r²SCAN gives RuO2 [Pnnm] (on the lattice of RuN2) a mean nearest-neighbour distance of 1.896 Å and a mean first-shell distance at the O site of 1.896 Å.